Q: What does HSE06 on r2SCAN geometries give for c-Si (Fd-3m) at a substitutional Bi doping level of 7.7×10²⁰ cm⁻³ (atomic fraction 1.56%) (periodically repeated neutral dopants, lattice constants fixed at the undoped r2SCAN values, no SOC) (remark: not checked against measurements)?
A: The Fermi energy measured from the bottom of the conduction band in the dopant-free host with as many added electrons and a uniform neutralizing background is 0.245 eV.

Q: What does PBE0-D3(BJ)//ωB97X-D3(BJ) give for the gas-phase reaction CH3C(O)OH + cyclo[OSiH2OSiH2OSiH2OSiH2] → CH3C(O)OSiH2OSiH2OSiH2OSiH2OH (second reactant: a molecular model of a siloxane ring of four Si; surface modeled: silica) (remark: not checked against measurements)?
A: The enthalpy of reaction at 298 K is -7.6 kJ/mol.

Q: What does r2SCAN+rVV10 give for the reaction O-H* + Hf(MeCp)2Me2 → O-Hf(MeCp)Me2* + MeCpH (Hf(MeCp)2Me2 = dimethylbis(methylcyclopentadienyl)hafnium) at a full inhibitor layer of bis(dimethylamino)dimethylsilane (bound by SiMe2(NMe2)2 + H* → SiC4H12N* + C2H7N; 1.7 per nm²), less one molecule per cell, on amorphous HfO2 with 6.7 OH per nm² (1.19 nm² cell) (remark: not checked against measurements; a surface atom is drawn up, over an unknown barrier; one patch of a glass that a learned potential made)?
A: The reaction energy before product desorption, relative to the separated reactants is -0.06 eV and the reaction energy to the fully separated products, referenced to the separated reactants is 0.78 eV.

Task: estimate the B2GP-PLYP-D3(BJ)//ωB97X-D3(BJ) result for the gas-phase dissociative electron attachment e⁻ + WO2(OH)2 → WO2(OH)⁻ + OH (remark: not checked against measurements).
Answer: thermodynamic threshold energy at 0 K 3.07 eV